compound	symmetry	system	method	remark	result	experiment
MoWSi4	P4/nmm	+2% biaxial strain in the (001) plane, other dimensions held	r²SCAN	doubtful	E_strain 17.37 meV atom⁻¹	-
O9 Sr3 Ta2 Ti1	P-3m1	-2.4% uniaxial strain along [11-20]	PBEsol+D3(BJ)-ATM	-	near-Fermi-level density of states (DOS, window half-width ≈ 0.4 eV) 0.211 states/eV per atom; E_strain 5.231 meV atom⁻¹; applied uniaxial stress (σ > 0 for tension) -5.648 GPa	-
Sc3HfZn4	P4/mmm	-	GGA-PBEsol	without LO-TO splitting	highest-frequency Γ mode without LO–TO splitting 215 1/cm	-
Co1 La1 Ni1 Sn2	P4/nmm	-	vdW-DF	-	theoretical electronic band gap 0.00 eV	-
SrAuIn2Ge	I4mm	-	LDA	-	theoretical electronic band gap 0.00 eV	-
BaMg5Hg2	Immm	-	MACE-MPA-0 (machine-learned potential)	-	bulk modulus K 33 GPa	-
BaNb2O6	Pmma	-1.2% biaxial strain in the (001) plane	GGA-PBEsol	doubtful: the result may have an error that comes from the set-up or the analysis	m_e* 0.60 m_e	-
rutile SnO2	-	-	GLLB-SC	-	m_e* 0.25 m_e	electron mass 0.3 m_e (density-of-states)
N5 Sc4 Y1	R-3m	-	r2SCAN+rVV10	doubtful: it includes the strain energy of another functional's geometry	enthalpy of formation -2.22 eV per atom	-
Ba2 O2 Sn1 Te2	P21/m	-	LAK	doubtful	harmonic mean of the directional hole effective masses 2.564 m_e	-
Hg1 S4 Zn3	P3m1	-1% biaxial strain in the (0001) plane	TASK	-	theoretical electronic band gap 2.01 eV	-
Hg1 Pb4 S4 Te1	I4/m	-	GGA-PBEsol	-	enthalpy of formation -0.39 eV per atom	-